Calculated properties

compound & symmetry & case & functional & work function [eV] \\
\hline
Cu$_{2}$TiV (100) & No. 129 & - & r2SCAN & 3.8 \\
BaAu2In2 & Pnma & (013) surface & r2SCAN & 3.4 \\
LiIn & Fd-3m & (110) surface & r2SCAN & 4.1 \\
Hf$_{5}$MgN$_{6}$ (10$\bar{1}$) & No. 12 & - & r2SCAN & 1.8 \\
Cu$_{3}$IrLa$_{2}$ (120) & No. 59 & - & r2SCAN & 3.0 \\
SrZn4Ge3 & P4/mmm & (112) surface & r2SCAN & 4.2 \\
Ga$_{4}$Mn$_{3}$ (31$\bar{1}$) & No. 12 & - & r2SCAN & 4.3 \\
GaMn$_{5}$ (30$\bar{1}$) & No. 12 & - & r2SCAN & 3.7 \\
AuLi$_{2}$Sb (110) & No. 216 & - & r2SCAN+rVV10 & 3.5 \\
Pd5GaP & P4/mmm & (101) surface & r2SCAN & 4.5 \\
Ba2AlGe2 & Ibam & (130) surface & r2SCAN & 2.3 \\
Ca$_{2}$Eu$_{2}$In$_{2}$N (105) & No. 141 & - & r2SCAN & 2.6 \\
GaInTe (001) & No. 11 & - & r2SCAN & 3.9 \\
Cu$_{2}$PtZn (111) & No. 123 & - & r2SCAN & 4.9 \\
Ga$_{4}$Pt$_{4}$Rb (310) & No. 87 & - & r2SCAN & 3.9 \\
(-121) Au4Pd7Ce surface & P-1 & - & r2SCAN & 4.5 \\
N$_{4}$YZr$_{3}$ (201) & No. 65 & - & r2SCAN & 1.8 \\
Heusler Co$_{2}$GaTa (331) & - & - & r2SCAN & 4.6 \\
B$_{2}$Pt$_{3}$ (10$\bar{1}$4) & No. 167 & - & r2SCAN & 5.1 \\
NaPb$_{3}$Te$_{4}$ (201) & No. 65 & - & r2SCAN+rVV10 & 5.1 \\
L10 CuNi (110) & - & - & r2SCAN & 4.8 \\
CoGe$_{2}$Hf$_{2}$ (20$\bar{1}$) & No. 12 & spin-restricted & r2SCAN & 3.5 \\
Ti2Ni2In & P42/mnm & (101) surface, no spin & r2SCAN & 4.1 \\
NbOZr$_{3}$ (110) & No. 221 & - & r2SCAN & 3.1 \\
Pd$_{3}$SrZn$_{2}$ (21$\bar{3}$1) & No. 191 & - & r2SCAN & 3.7 \\
HfSe & P-6m2 & (0001) surface & r2SCAN & 4.9 \\
CrCuO$_{6}$Te (110) & No. 102 & - & r2SCAN+U & 6.8 \\
Te$_{4}$Ti (210) & No. 124 & - & r2SCAN & 4.5 \\
V2C & P-3m1 & (01-12) surface & r2SCAN & 4.0 \\
YCu6In6 & Immm & (100) surface & r2SCAN & 4.2 \\
scandium disilicide (021) & No. 63 & - & r2SCAN & 4.4 \\
Heusler AlCo$_{2}$Nb (211) & No. 225 & - & r2SCAN & 3.9 \\